Simulation summary

Task: estimate the scalar-relativistic CCSD(T) result for an isolated pair of neutral Mo and Sb atoms (lowest electronic state found, classical scattering by the repulsive part of the potential, by centre-of-mass energy) (remark: not checked against measurements; less sure, as one determinant describes the pair poorly).
Answer: momentum-transfer cross section at 100 eV 5.48 Å², momentum-transfer cross section at 300 eV 3.43 Å², momentum-transfer cross section at 1000 eV 1.89 Å² and momentum-transfer cross section at 3000 eV 1.03 Å²

Q: What does scalar-relativistic CCSD(T) give for an isolated system of one neutral zinc atom and one neutral mercury atom (lowest electronic state found, classical scattering, repulsive part of the potential, vs. center-of-mass energy) (remark: not checked against measurements)?
A: The momentum-transfer cross section at 100 eV is 4.80 Å² and the momentum-transfer cross section at 300 eV is 3.08 Å².

Task: estimate the scalar-relativistic CCSD(T) result for an isolated system of one neutral argon atom and one neutral cadmium atom (lowest electronic state found, classical scattering, repulsive part of the potential, vs. center-of-mass energy) (remark: not checked against measurements; the basis may hold a barely bound electron too tightly).
Answer: momentum-transfer cross section at 3000 eV 0.658 Å²

Task: estimate the scalar-relativistic CCSD(T) result for an isolated system of one neutral aluminum atom and one neutral rubidium atom (lowest electronic state found, classical scattering, repulsive part of the potential, vs. center-of-mass energy) (remark: not checked against measurements).
Answer: momentum-transfer cross section at 100 eV 3.93 Å², momentum-transfer cross section at 300 eV 2.12 Å², momentum-transfer cross section at 1000 eV 1.02 Å² and momentum-transfer cross section at 3000 eV 0.466 Å²

Q: What does scalar-relativistic ωB97M-V give for an isolated pair of neutral Ni and Rb atoms (lowest electronic state found, classical scattering by the repulsive part of the potential, by centre-of-mass energy) (remark: not checked against measurements)?
A: The momentum-transfer cross section at 100 eV is 3.70 Å², the momentum-transfer cross section at 300 eV is 2.36 Å², the momentum-transfer cross section at 1000 eV is 1.34 Å² and the momentum-transfer cross section at 3000 eV is 0.691 Å².

Q: What does scalar-relativistic LDA give for an isolated system of one neutral sodium atom and one neutral chromium atom (lowest electronic state found, classical scattering, repulsive part of the potential, vs. center-of-mass energy) (remark: not checked against measurements)?
A: The momentum-transfer cross section at 100 eV is 2.80 Å², the momentum-transfer cross section at 300 eV is 1.49 Å², the momentum-transfer cross section at 1000 eV is 0.689 Å² and the momentum-transfer cross section at 3000 eV is 0.312 Å².

Task: estimate the scalar-relativistic PBE0 result for an isolated system of one neutral palladium atom and one neutral iridium atom (lowest electronic state found, classical scattering, repulsive part of the potential, vs. center-of-mass energy) (remark: not checked against measurements).
Answer: momentum-transfer cross section at 100 eV 5.07 Å², momentum-transfer cross section at 300 eV 3.39 Å², momentum-transfer cross section at 1000 eV 2.02 Å² and momentum-transfer cross section at 3000 eV 1.15 Å²

Q: What does scalar-relativistic r2SCAN give for an isolated system of one neutral beryllium atom and one neutral silver atom (lowest electronic state found, classical scattering, repulsive part of the potential, vs. center-of-mass energy) (remark: not checked against measurements)?
A: The momentum-transfer cross section at 100 eV is 2.27 Å², the momentum-transfer cross section at 300 eV is 1.26 Å², the momentum-transfer cross section at 1000 eV is 0.555 Å² and the momentum-transfer cross section at 3000 eV is 0.233 Å².

Task: estimate the scalar-relativistic r2SCAN result for an isolated pair of neutral Cu atoms (lowest electronic state found, classical scattering by the repulsive part of the potential, by centre-of-mass energy) (remark: not checked against measurements).
Answer: momentum-transfer cross section at 100 eV 3.45 Å², momentum-transfer cross section at 300 eV 2.17 Å², momentum-transfer cross section at 1000 eV 1.14 Å² and momentum-transfer cross section at 3000 eV 0.589 Å²

Q: What does scalar-relativistic MP2 give for an isolated system of one neutral gallium atom and one neutral ruthenium atom (lowest electronic state found, classical scattering, repulsive part of the potential, vs. center-of-mass energy) (remark: not checked against measurements; less sure, as one determinant describes the pair poorly)?
A: The momentum-transfer cross section at 100 eV is 4.20 Å².

Task: estimate the scalar-relativistic CCSD(T) result for an isolated system of one neutral sodium atom and one neutral mercury atom (lowest electronic state found, classical scattering, repulsive part of the potential, vs. center-of-mass energy) (remark: not checked against measurements).
Answer: momentum-transfer cross section at 100 eV 3.93 Å², momentum-transfer cross section at 300 eV 2.34 Å² and momentum-transfer cross section at 1000 eV 1.19 Å²

Task: estimate the scalar-relativistic MP2 result for an isolated system of one neutral boron atom and one neutral lead atom (lowest electronic state found, classical scattering, repulsive part of the potential, vs. center-of-mass energy) (remark: not checked against measurements).
Answer: momentum-transfer cross section at 100 eV 2.88 Å², momentum-transfer cross section at 300 eV 1.66 Å² and momentum-transfer cross section at 1000 eV 0.802 Å²

Q: What does scalar-relativistic LDA give for an isolated system of one neutral selenium atom and one neutral tellurium atom (lowest electronic state found, classical scattering, repulsive part of the potential, vs. center-of-mass energy) (remark: not checked against measurements)?
A: The momentum-transfer cross section at 100 eV is 4.96 Å², the momentum-transfer cross section at 300 eV is 3.12 Å², the momentum-transfer cross section at 1000 eV is 1.74 Å² and the momentum-transfer cross section at 3000 eV is 0.911 Å².

Q: What does scalar-relativistic r2SCAN give for an isolated system of one neutral chromium atom and one neutral iodine atom (lowest electronic state found, classical scattering, repulsive part of the potential, vs. center-of-mass energy) (remark: not checked against measurements)?
A: The momentum-transfer cross section at 100 eV is 4.70 Å², the momentum-transfer cross section at 300 eV is 2.89 Å², the momentum-transfer cross section at 1000 eV is 1.49 Å² and the momentum-transfer cross section at 3000 eV is 0.778 Å².

Task: estimate the scalar-relativistic LDA result for an isolated system of one neutral helium atom and one neutral chlorine atom (lowest electronic state found, classical scattering, repulsive part of the potential, vs. center-of-mass energy) (remark: not checked against measurements).
Answer: momentum-transfer cross section at 100 eV 1.11 Å², momentum-transfer cross section at 300 eV 0.533 Å², momentum-transfer cross section at 1000 eV 0.177 Å² and momentum-transfer cross section at 3000 eV 0.0513 Å²

Task: estimate the scalar-relativistic r2SCAN result for an isolated system of one neutral cadmium atom and one neutral mercury atom (lowest electronic state found, classical scattering, repulsive part of the potential, vs. center-of-mass energy) (remark: not checked against measurements).
Answer: momentum-transfer cross section at 100 eV 5.86 Å², momentum-transfer cross section at 300 eV 3.81 Å², momentum-transfer cross section at 1000 eV 2.18 Å² and momentum-transfer cross section at 3000 eV 1.23 Å²

Q: What does scalar-relativistic LDA give for an isolated system of one neutral tantalum atom and one neutral gold atom (lowest electronic state found, classical scattering, repulsive part of the potential, vs. center-of-mass energy) (remark: not checked against measurements)?
A: The momentum-transfer cross section at 100 eV is 5.36 Å², the momentum-transfer cross section at 300 eV is 3.63 Å², the momentum-transfer cross section at 1000 eV is 2.20 Å² and the momentum-transfer cross section at 3000 eV is 1.30 Å².

Q: What does scalar-relativistic PBE0 give for an isolated system of one neutral nitrogen atom and one neutral potassium atom (lowest electronic state found, classical scattering, repulsive part of the potential, vs. center-of-mass energy) (remark: not checked against measurements)?
A: The momentum-transfer cross section at 100 eV is 2.02 Å², the momentum-transfer cross section at 300 eV is 1.17 Å², the momentum-transfer cross section at 1000 eV is 0.499 Å² and the momentum-transfer cross section at 3000 eV is 0.196 Å².

Q: What does scalar-relativistic CCSD(T) give for an isolated pair of neutral Ca and Sr atoms (lowest electronic state found, classical scattering by the repulsive part of the potential, by centre-of-mass energy) (remark: not checked against measurements)?
A: The momentum-transfer cross section at 100 eV is 4.52 Å², the momentum-transfer cross section at 300 eV is 2.59 Å² and the momentum-transfer cross section at 1000 eV is 1.26 Å².

Task: estimate the scalar-relativistic PBE0 result for an isolated pair of neutral Ne and Se atoms (lowest electronic state found, classical scattering by the repulsive part of the potential, by centre-of-mass energy) (remark: not checked against measurements).
Answer: momentum-transfer cross section at 100 eV 2.75 Å², momentum-transfer cross section at 300 eV 1.67 Å², momentum-transfer cross section at 1000 eV 0.807 Å² and momentum-transfer cross section at 3000 eV 0.365 Å²

Q: What does scalar-relativistic MP2 give for an isolated pair of neutral K and Pb atoms (lowest electronic state found, classical scattering by the repulsive part of the potential, by centre-of-mass energy) (remark: not checked against measurements; less sure, as one determinant describes the pair poorly)?
A: The momentum-transfer cross section at 3000 eV is 0.823 Å².

Q: What does scalar-relativistic LDA give for an isolated system of one neutral vanadium atom and one neutral ruthenium atom (lowest electronic state found, classical scattering, repulsive part of the potential, vs. center-of-mass energy) (remark: not checked against measurements)?
A: The momentum-transfer cross section at 100 eV is 3.48 Å², the momentum-transfer cross section at 300 eV is 2.31 Å², the momentum-transfer cross section at 1000 eV is 1.34 Å² and the momentum-transfer cross section at 3000 eV is 0.694 Å².

Task: estimate the scalar-relativistic PBE0 result for an isolated system of one neutral lutetium atom and one neutral thallium atom (lowest electronic state found, classical scattering, repulsive part of the potential, vs. center-of-mass energy) (remark: not checked against measurements).
Answer: momentum-transfer cross section at 100 eV 5.79 Å², momentum-transfer cross section at 300 eV 3.75 Å², momentum-transfer cross section at 1000 eV 2.22 Å² and momentum-transfer cross section at 3000 eV 1.30 Å²

Task: estimate the scalar-relativistic r2SCAN result for an isolated pair of neutral Be and Ba atoms (lowest electronic state found, classical scattering by the repulsive part of the potential, by centre-of-mass energy) (remark: not checked against measurements).
Answer: momentum-transfer cross section at 100 eV 2.87 Å², momentum-transfer cross section at 300 eV 1.48 Å², momentum-transfer cross section at 1000 eV 0.644 Å² and momentum-transfer cross section at 3000 eV 0.262 Å²